Q: What does r2SCAN give for V_O defect in the interface region of a-SiO2 on a-InGaZnO4 (at a depth of 3.3 Å in amorphous InGaZnO4 from interface 1, with 1 Ga, 1 In and 2 Zn nearest neighbors) (remark: one site in one model; shallow levels aren't counted; includes a wider rearrangement of the stack; a lower structure may be missing)?
A: The stable charge across the gap of amorphous InGaZnO4 is 2 e.

Q: What does HSE06 give for Hf_Ga with added H near the a-Al2O3/a-InGaZnO4 interface (a-InGaZnO4 side of interface 1, d = 3.8 Å) (remark: one site in one model; shallow levels aren't counted; includes a wider rearrangement of the stack)?
A: The stable charge across the gap of amorphous InGaZnO4 is 2 e.

Task: estimate the HSE06 result for V_O defect in the interface region of a-HfO2 on a-InGaZnO4 (interface 1, depth 3.7 Å into a-HfO2, 4 hafnium neighbors) (remark: one site in one model; shallow levels aren't counted; a lower structure may be missing).
Answer: stable charge across the gap of amorphous InGaZnO4 2 e